[DFT (r2SCAN)] tetragonal TiTaPd₂ [P4/mmm]: avg. Bader vol. (Ti) = 10.8 Å3, avg. Bader vol. (Ta) = 14.7 Å3, avg. Bader vol. (Pd) = 18.7 Å3
[r2SCAN+SOC] tetragonal MgVPd₆ [P4/mmm]: MAE density = -0.16 MJ/m³, magnetocrystalline anisotropy (MCA) = -0.12 meV per magnetic atom
[r2SCAN+rVV10] cubic Gd₂CdS₄ [Fd3̄m]: cell volume per atom = 25.7 Å³/atom
[r2SCAN+rVV10] monoclinic Cs₃PrPm₂S₆ [C2/m]: formation energy = -2.14 eV atom⁻¹
[DFT (r2SCAN)] Zn2In [Fd-3m]: ε2^inter(3 eV) = 2.5, ε2^inter(5 eV) = 0.66
[r2SCAN+rVV10] rhombohedral ErPuI₆ [R3̄] (remark: 4f levels left out): distance to the convex hull = 58 meV per atom, volumetric mass density = 5.88 g/cm^3, net magnetisation without the 4f contribution = 0.00 μB per formula unit
[DFT (r2SCAN)] tetragonal MnCo₂Zn [P4/mmm]: shear modulus G = 93.0 GPa, Young's modulus = 230 GPa, Poisson's ratio = 0.24, volumetric mass density = 8.54 g/cm^3, modulus of hydrostatic compression = 145 GPa, universal anisotropy index A^U = 1.1
[DFT (r2SCAN)] trigonal Sc₂Au₃Al [P3̄m1]: shear modulus G = 26.9 GPa, Young's modulus = 75.2 GPa, Poisson's ratio = 0.40, volumetric mass density = 10.8 g/cm^3, modulus of hydrostatic compression = 120 GPa, universal anisotropy index A^U = 1.1